Computed values

We ran DFT (PBEsol) on YInSc5N7 (Cm) and found that its ρ$_{calc}$ is 5.300 g/cm^3, its average distance from each atom to its closest neighbor is 2.226 angstrom, its lattice constant a is 10.66 angstrom, its b is 3.222 angstrom, its c-axis length is 9.655 angstrom and its interaxial angle β in the conventional cell is 95.99 °.